With r2SCAN, we obtain for a (010) slab of ordered Rb0.5Na2.5As (Immm) (thickness t = 4.5 Å) an ionization potential of 2.7 eV.